Computed values

## amorphous ternary oxide containing gallium and zinc in a mole ratio of 5 to 1, O atom (bonded to 2 Ga and 1 Zn; 2.84 Å from the defect) at an O vacancy holding two H (charge 0; as two H on metals; the missing O was bonded to 3 Ga; nearest metals Ga at 1.8 Å, Ga at 2.1 Å, Ga at 2.2 Å, Ga at 3.1 Å and Zn at 3.4 Å)
r²SCAN results
remark: not checked against measurements; a learned potential made the glass; with the core hole its sign may differ
initial-state oxygen 1s core-electron binding energy minus its mean value in the film without defects: -0.47 eV
initial-state O 1s core-level binding energy shift relative to the same atom in the defect-free structure: -0.03 eV

## amorphous In-Ga-Zn oxide (In:Ga:Zn = 1:4:1), O atom (bonded to 1 In, 2 Ga and 1 Zn; 2.37 Å from the defect) at interstitial H (charge -1; as a hydroxyl; nearest metals Ga at 2.3 Å, Ga at 2.5 Å, Ga at 2.5 Å, Ga at 2.6 Å and Ga at 2.7 Å)
r²SCAN results
remark: not checked against measurements; a learned potential made the glass; it may ionize in a larger cell; metals trap two of the electrons, and in HSE06 such forms are almost never as stable as charge +1; without the cell's charged background, about 0.2 eV higher per unit of positive charge; with the core hole its sign may differ
initial-state oxygen 1s core-electron binding energy minus its mean value in the film without defects: -0.03 eV
initial-state O 1s core-level binding energy shift relative to the same atom in the defect-free structure: 0.00 eV

## amorphous phase of In-Ga-Zn-O with 1:3:6 cation stoichiometry, O atom (bonded to 2 Ga and 1 Zn; 2.55 Å from the defect) at an O vacancy (charge 0; the missing O was bonded to 1 Ga and 2 Zn; nearest metals Zn at 1.3 Å, Ga at 1.6 Å, Ga at 2.8 Å, Zn at 2.9 Å and Zn at 3.4 Å)
r²SCAN results
remark: not checked against measurements; a learned potential made the glass; with the core hole its sign may differ
initial-state oxygen 1s core-electron binding energy minus its mean value in the film without defects: -0.14 eV
initial-state O 1s core-level binding energy shift relative to the same atom in the defect-free structure: 0.25 eV

## amorphous In-Ga oxide (In:Ga = 1:2), O atom (bonded to 2 In and 1 Ga; 3.58 Å from the defect) at interstitial H (charge -1; as a hydroxyl; nearest metals Ga at 2.4 Å, Ga at 2.6 Å, In at 2.6 Å, Ga at 2.7 Å and In at 3.0 Å)
r²SCAN results
remark: not checked against measurements; a learned potential made the glass; metals trap two of the electrons, and in HSE06 such forms are almost never as stable as charge +1; without the cell's charged background, about 0.2 eV higher per unit of positive charge; with the core hole its sign may differ
initial-state oxygen 1s core-electron binding energy minus its mean value in the film without defects: -0.29 eV
initial-state O 1s core-level binding energy shift relative to the same atom in the defect-free structure: -0.24 eV

## amorphous phase of In-Ga-Zn-O with 2:3:1 cation stoichiometry, O atom (bonded to 2 In, 1 Ga and 1 Zn; 2.90 Å from the defect) at an O vacancy holding one H (charge +1; as H on metal; the missing O was bonded to 2 In and 2 Ga; nearest metals In at 2.1 Å, Ga at 2.2 Å, Ga at 2.4 Å, In at 2.5 Å and Zn at 2.9 Å)
r²SCAN results
remark: not checked against measurements; a learned potential made the glass; without the cell's charged background, about 0.2 eV higher per unit of positive charge; with the core hole its sign may differ
initial-state oxygen 1s core-electron binding energy minus its mean value in the film without defects: -0.26 eV
initial-state O 1s core-level binding energy shift relative to the same atom in the defect-free structure: -0.10 eV

## amorphous In-Ga oxide (In:Ga = 2:1), O atom (bonded to 4 In; 3.81 Å from the defect) at an O vacancy holding one H (charge -1; as H on metal; the missing O was bonded to 2 In and 1 Ga; nearest metals Ga at 1.6 Å, In at 1.9 Å, In at 2.4 Å, In at 3.1 Å and Ga at 3.1 Å)
r²SCAN results
remark: not checked against measurements; a learned potential made the glass; metals trap two of the electrons, and in HSE06 such forms are almost never as stable as charge +1; without the cell's charged background, about 0.2 eV higher per unit of positive charge; with the core hole its sign may differ
initial-state oxygen 1s core-electron binding energy minus its mean value in the film without defects: 0.15 eV
initial-state O 1s core-level binding energy shift relative to the same atom in the defect-free structure: 0.03 eV

## amorphous ternary oxide containing gallium and zinc in a mole ratio of 1 to 2, O atom (bonded to 2 Ga and 1 Zn; 3.06 Å from the defect) (the lower in shift of 2 such) at interstitial H (charge +1; as a hydroxyl; nearest metals Zn at 2.4 Å, Zn at 2.5 Å, Ga at 2.6 Å, Zn at 2.7 Å and Ga at 3.4 Å)
r²SCAN results
remark: not checked against measurements; a learned potential made the glass; includes a lasting rearrangement of the glass; without the cell's charged background, about 0.2 eV higher per unit of positive charge; with the core hole its sign may differ
initial-state oxygen 1s core-electron binding energy minus its mean value in the film without defects: 0.03 eV
initial-state O 1s core-level binding energy shift relative to the same atom in the defect-free structure: -0.03 eV

## amorphous ternary oxide containing indium and gallium in a mole ratio of 1 to 5, O atom (bonded to 1 In and 2 Ga; 3.12 Å from the defect) at interstitial H (charge +1; as a hydroxyl; nearest metals Ga at 2.3 Å, Ga at 2.5 Å, In at 2.5 Å, Ga at 2.6 Å and Ga at 3.0 Å)
r²SCAN results
remark: not checked against measurements; a learned potential made the glass; without the cell's charged background, about 0.2 eV higher per unit of positive charge; with the core hole its sign may differ
initial-state oxygen 1s core-electron binding energy minus its mean value in the film without defects: -0.42 eV
initial-state O 1s core-level binding energy shift relative to the same atom in the defect-free structure: -0.14 eV

## amorphous Ga-Zn oxide (Ga:Zn = 1:1), O atom (bonded to 2 Ga and 1 Zn; 3.50 Å from the defect) at an O vacancy (charge +2; the missing O was bonded to 4 Zn; nearest metals Zn at 1.8 Å, Zn at 2.1 Å, Zn at 2.4 Å, Zn at 2.5 Å and Ga at 3.0 Å)
r²SCAN results
remark: not checked against measurements; a learned potential made the glass; without the cell's charged background, about 0.2 eV higher per unit of positive charge; with the core hole its sign may differ
initial-state oxygen 1s core-electron binding energy minus its mean value in the film without defects: -0.49 eV
initial-state O 1s core-level binding energy shift relative to the same atom in the defect-free structure: 0.04 eV

## amorphous ternary oxide containing indium and zinc in a mole ratio of 2 to 1, O atom (bonded to 3 In and 1 Zn; 3.23 Å from the defect) at an O vacancy (charge +2; the missing O was bonded to 3 In; nearest metals In at 1.9 Å, In at 2.2 Å, In at 2.5 Å, In at 3.0 Å and In at 3.2 Å)
r²SCAN results
remark: not checked against measurements; a learned potential made the glass; without the cell's charged background, about 0.2 eV higher per unit of positive charge; with the core hole its sign may differ
initial-state oxygen 1s core-electron binding energy minus its mean value in the film without defects: -0.15 eV
initial-state O 1s core-level binding energy shift relative to the same atom in the defect-free structure: 0.14 eV

## amorphous In2O3, O atom (bonded to 4 In; 2.70 Å from the defect) at an O vacancy (charge 0; the missing O was bonded to 4 In; nearest metals In at 1.9 Å, In at 2.0 Å, In at 2.4 Å, In at 2.5 Å and In at 3.6 Å)
r²SCAN results
remark: not checked against measurements; a learned potential made the glass; it may ionize in a larger cell; with the core hole its sign may differ
initial-state oxygen 1s core-electron binding energy minus its mean value in the film without defects: 0.79 eV
initial-state O 1s core-level binding energy shift relative to the same atom in the defect-free structure: 0.20 eV

## amorphous In-Ga-Zn oxide (In:Ga:Zn = 1:2:1), O atom (bonded to 3 In and 1 Ga; to 3 In without the defect; 2.99 Å from the defect) at interstitial H (charge -1; as H on metal; nearest metals Zn at 1.6 Å, Ga at 1.8 Å, Ga at 2.6 Å, Ga at 3.2 Å and In at 3.2 Å)
r²SCAN results
remark: not checked against measurements; a learned potential made the glass; usually not the lowest form at this charge; includes a lasting rearrangement of the glass; without the cell's charged background, about 0.2 eV higher per unit of positive charge; with the core hole its sign may differ
initial-state oxygen 1s core-electron binding energy minus its mean value in the film without defects: 0.11 eV
initial-state O 1s core-level binding energy shift relative to the same atom in the defect-free structure: 0.59 eV

## amorphous ternary oxide containing gallium and zinc in a mole ratio of 1 to 5, O atom (bonded to 1 Ga and 3 Zn; 2.62 Å from the defect) at an O vacancy (charge 0; the missing O was bonded to 2 Ga and 1 Zn; nearest metals Ga at 1.3 Å, Ga at 1.5 Å, Zn at 2.6 Å, Zn at 3.1 Å and Zn at 3.1 Å)
r²SCAN results
remark: not checked against measurements; a learned potential made the glass; with the core hole its sign may differ
initial-state oxygen 1s core-electron binding energy minus its mean value in the film without defects: 0.14 eV
initial-state O 1s core-level binding energy shift relative to the same atom in the defect-free structure: -0.01 eV

## amorphous ternary oxide containing indium and zinc in a mole ratio of 5 to 1, O atom (bonded to 3 In; 3.87 Å from the defect) at interstitial H (charge -1; as H on metal; nearest metals In at 1.8 Å, In at 2.2 Å, In at 2.8 Å, In at 3.0 Å and In at 3.3 Å)
r²SCAN results
remark: not checked against measurements; a learned potential made the glass; the structure isn't a minimum in HSE06; usually not the lowest form at this charge; without the cell's charged background, about 0.2 eV higher per unit of positive charge; with the core hole its sign may differ
initial-state oxygen 1s core-electron binding energy minus its mean value in the film without defects: -0.21 eV
initial-state O 1s core-level binding energy shift relative to the same atom in the defect-free structure: -0.12 eV

## amorphous phase of In-Ga-Zn-O with 2:1:1 cation stoichiometry, O atom (bonded to 2 In and 2 Zn; 3.28 Å from the defect) at interstitial H (charge -1; as H on metal; nearest metals In at 1.8 Å, Ga at 1.9 Å, Ga at 2.7 Å, Ga at 3.2 Å and In at 3.2 Å)
r²SCAN results
remark: not checked against measurements; a learned potential made the glass; the structure isn't a minimum in HSE06; usually not the lowest form at this charge; includes a lasting rearrangement of the glass; without the cell's charged background, about 0.2 eV higher per unit of positive charge; with the core hole its sign may differ
initial-state oxygen 1s core-electron binding energy minus its mean value in the film without defects: 0.12 eV
initial-state O 1s core-level binding energy shift relative to the same atom in the defect-free structure: -0.22 eV

## amorphous ternary oxide containing indium and gallium in a mole ratio of 3 to 1, O atom (bonded to 1 In and 2 Ga; 2.88 Å from the defect) at an O vacancy holding one H (charge +1; as H on metal; the missing O was bonded to 3 In and 1 Ga; nearest metals Ga at 1.8 Å, In at 2.2 Å, In at 2.3 Å, In at 2.8 Å and Ga at 3.4 Å)
r²SCAN results
remark: not checked against measurements; a learned potential made the glass; without the cell's charged background, about 0.2 eV higher per unit of positive charge; with the core hole its sign may differ
initial-state oxygen 1s core-electron binding energy minus its mean value in the film without defects: -0.10 eV
initial-state O 1s core-level binding energy shift relative to the same atom in the defect-free structure: 0.05 eV

## amorphous ternary oxide containing indium and zinc in a mole ratio of 1 to 1, O atom (bonded to 4 In; 2.75 Å from the defect) at an O vacancy holding one H (charge +1; as H on metal; the missing O was bonded to 3 In and 1 Zn; nearest metals Zn at 1.8 Å, In at 2.2 Å, In at 2.3 Å, In at 2.8 Å and In at 2.9 Å)
r²SCAN results
remark: not checked against measurements; a learned potential made the glass; without the cell's charged background, about 0.2 eV higher per unit of positive charge; with the core hole its sign may differ
initial-state oxygen 1s core-electron binding energy minus its mean value in the film without defects: 0.43 eV
initial-state O 1s core-level binding energy shift relative to the same atom in the defect-free structure: 0.05 eV

## amorphous ternary oxide containing gallium and zinc in a mole ratio of 2 to 1, O atom (bonded to 3 Ga; 2.61 Å from the defect) at interstitial H (charge -1; as a hydroxyl; nearest metals Ga at 2.4 Å, Zn at 2.7 Å, Ga at 2.7 Å, Ga at 3.0 Å and Zn at 3.1 Å)
r²SCAN results
remark: not checked against measurements; a learned potential made the glass; metals trap two of the electrons; without the cell's charged background, about 0.2 eV higher per unit of positive charge; with the core hole its sign may differ
initial-state oxygen 1s core-electron binding energy minus its mean value in the film without defects: 0.52 eV
initial-state O 1s core-level binding energy shift relative to the same atom in the defect-free structure: -0.06 eV

## amorphous In-Ga-Zn oxide (In:Ga:Zn = 2:1:2), O atom (bonded to 2 In and 1 Ga; 3.07 Å from the defect) at interstitial H (charge -1; as H on metal; nearest metals In at 1.8 Å, In at 2.0 Å, Zn at 2.4 Å, Zn at 2.7 Å and In at 3.2 Å)
r²SCAN results
remark: not checked against measurements; a learned potential made the glass; usually not the lowest form at this charge; without the cell's charged background, about 0.2 eV higher per unit of positive charge; with the core hole its sign may differ
initial-state oxygen 1s core-electron binding energy minus its mean value in the film without defects: -0.20 eV
initial-state O 1s core-level binding energy shift relative to the same atom in the defect-free structure: -0.04 eV

## amorphous phase of In-Ga-Zn-O with 2:1:3 cation stoichiometry, O atom (bonded to 1 In and 2 Zn; 2.90 Å from the defect) at an O vacancy (charge +2; the missing O was bonded to 3 In and 1 Zn; nearest metals Zn at 2.1 Å, In at 2.2 Å, In at 2.4 Å, In at 2.6 Å and In at 3.5 Å)
r²SCAN results
remark: not checked against measurements; a learned potential made the glass; includes a lasting rearrangement of the glass; without the cell's charged background, about 0.2 eV higher per unit of positive charge; with the core hole its sign may differ
initial-state oxygen 1s core-electron binding energy minus its mean value in the film without defects: 0.04 eV
initial-state O 1s core-level binding energy shift relative to the same atom in the defect-free structure: 0.41 eV

## amorphous ternary oxide containing indium and gallium in a mole ratio of 1 to 1, O atom (neighbours Ga at 1.90 Å (which has 4 O), Ga at 1.94 Å (4 O), Ga at 2.03 Å (6 O), In at 2.38 Å (6 O); 3.9 Å from the defect) at an O vacancy (charge +2; the missing O was bonded to 3 Ga; nearest metals Ga at 2.2 Å, Ga at 2.2 Å, Ga at 2.8 Å, Ga at 2.9 Å and Ga at 3.5 Å)
r²SCAN results
remark: not checked against measurements; a learned potential made the glass; without the cell's charged background, about 0.2 eV higher per unit of positive charge; with the core hole its sign may differ
initial-state oxygen 1s core-electron binding energy minus its mean value in the film without defects: 1.02 eV
initial-state O 1s core-level binding energy shift relative to the same atom in the defect-free structure: 0.70 eV

## amorphous phase of In-Ga-Zn-O with 5:1:3 cation stoichiometry, O atom (bonded to 1 In, 1 Ga and 2 Zn; 3.01 Å from the defect) at interstitial H (charge -1; as a hydroxyl; nearest metals Zn at 2.4 Å, Zn at 2.5 Å, In at 2.7 Å, In at 3.0 Å and Zn at 3.1 Å)
r²SCAN results
remark: not checked against measurements; a learned potential made the glass; it may ionize in a larger cell; metals trap two of the electrons, and in HSE06 such forms are almost never as stable as charge +1; without the cell's charged background, about 0.2 eV higher per unit of positive charge; with the core hole its sign may differ
initial-state oxygen 1s core-electron binding energy minus its mean value in the film without defects: 0.25 eV
initial-state O 1s core-level binding energy shift relative to the same atom in the defect-free structure: 0.07 eV

## amorphous ternary oxide containing indium and zinc in a mole ratio of 1 to 5, O atom (bonded to 3 In and 1 Zn; 3.56 Å from the defect) at an O vacancy with one H 3.5 Å away (charge -1; as H on metal; the missing O was bonded to 1 In and 3 Zn; the metals nearest to the vacant site are In at 1.6 Å, Zn at 1.9 Å, Zn at 2.6 Å, Zn at 2.6 Å and Zn at 3.0 Å)
r²SCAN results
remark: not checked against measurements; a learned potential made the glass; metals trap two of the electrons, and in HSE06 such forms are almost never as stable as charge +1; includes a lasting rearrangement of the glass; without the cell's charged background, about 0.2 eV higher per unit of positive charge; with the core hole its sign may differ
initial-state oxygen 1s core-electron binding energy minus its mean value in the film without defects: -0.23 eV
initial-state O 1s core-level binding energy shift relative to the same atom in the defect-free structure: -0.38 eV

## amorphous In-Ga-Zn oxide (In:Ga:Zn = 3:1:1), O atom (bonded to 3 In and 1 Ga; to 2 In and 1 Ga without the defect; 2.31 Å from the defect) at an O vacancy (charge +2; the missing O was bonded to 2 In and 1 Ga; nearest metals Ga at 1.8 Å, In at 2.0 Å, In at 2.5 Å, In at 3.4 Å and Zn at 3.5 Å)
r²SCAN results
remark: not checked against measurements; a learned potential made the glass; includes a lasting rearrangement of the glass; without the cell's charged background, about 0.2 eV higher per unit of positive charge; with the core hole its sign may differ
initial-state oxygen 1s core-electron binding energy minus its mean value in the film without defects: 0.73 eV
initial-state O 1s core-level binding energy shift relative to the same atom in the defect-free structure: 0.88 eV

## amorphous phase of In-Ga-Zn-O with 3:2:1 cation stoichiometry, O atom (bonded to 3 In; 3.05 Å from the defect) at interstitial H (charge -1; as a hydroxyl; nearest metals Ga at 2.6 Å, In at 2.7 Å, In at 2.8 Å, In at 3.0 Å and In at 3.4 Å)
r²SCAN results
remark: not checked against measurements; a learned potential made the glass; it may ionize in a larger cell; metals trap two of the electrons, and in HSE06 such forms are almost never as stable as charge +1; without the cell's charged background, about 0.2 eV higher per unit of positive charge; with the core hole its sign may differ
initial-state oxygen 1s core-electron binding energy minus its mean value in the film without defects: -0.05 eV
initial-state O 1s core-level binding energy shift relative to the same atom in the defect-free structure: -0.02 eV

## amorphous phase of In-Ga-Zn-O with 1:1:4 cation stoichiometry, O atom (neighbours Zn at 1.97 Å (which has 3 O), Zn at 1.99 Å (4 O), In at 2.12 Å (6 O), Zn at 2.15 Å (4 O); H at 2.24 Å; 2.04 Å from the defect) at an O vacancy with one H 4.2 Å away (charge -1; as H on metal; the missing O was bonded to 4 Zn; the metals nearest to the vacant site are Zn at 1.5 Å, Zn at 1.7 Å, In at 2.1 Å, Zn at 2.7 Å and Zn at 3.3 Å)
r²SCAN results
remark: not checked against measurements; a learned potential made the glass; it may ionize in a larger cell; metals trap two of the electrons, and in HSE06 such forms are almost never as stable as charge +1; without the cell's charged background, about 0.2 eV higher per unit of positive charge; with the core hole its sign may differ
initial-state oxygen 1s core-electron binding energy minus its mean value in the film without defects: -0.45 eV
initial-state O 1s core-level binding energy shift relative to the same atom in the defect-free structure: -0.74 eV

## amorphous InGaZnO$_4$ (a-InGaZnO$_4$), O atom (bonded to 2 In and 2 Ga; to 2 Ga and 1 Zn without the defect; 1.70 Å from the defect) at an O vacancy with one H 4.1 Å away (charge -1; as H on metal; the missing O was bonded to 2 Ga and 1 Zn; the metals nearest to the vacant site are In at 2.0 Å, In at 2.1 Å, In at 2.4 Å, Ga at 2.8 Å and Ga at 3.5 Å)
r²SCAN results
remark: not checked against measurements; a learned potential made the glass; it may ionize in a larger cell; metals trap two of the electrons, and in HSE06 such forms are almost never as stable as charge +1; without the cell's charged background, about 0.2 eV higher per unit of positive charge; with the core hole its sign may differ
initial-state oxygen 1s core-electron binding energy minus its mean value in the film without defects: 0.13 eV
initial-state O 1s core-level binding energy shift relative to the same atom in the defect-free structure: 0.11 eV